hydroxylated α-cristobalite SiO2(101) (single silanols, 4.9 OH/nm²), reaction Ge-O-H* + TiCl4 → Ge-O-TiCl3* + HCl (next cycle's ligand exchange; following O-H* + GeCl4 → O-GeCl3* + HCl and then O-GeCl3* + H2O → O-GeCl2(OH)* + HCl and then O-GeCl2(OH)* + H2O → O-GeCl(OH)2* + HCl and then O-GeCl(OH)2* + H2O → O-Ge(OH)3* + HCl; the grafted Ge is bonded to one O of the surface), in-plane supercell area of 1.63 nm²
functional: RPBE//r2SCAN+rVV10
remark: r2SCAN+rVV10 missed its lab check on barriers
Ea (from the adsorbed state): 0.57 eV
ΔE‡ relative to separated reactants: 0.92 eV
transition-state energy relative to the adsorbed products: 0.81 eV
overall activation energy (maximum energy increase from any state to any later state, including desorption): 0.92 eV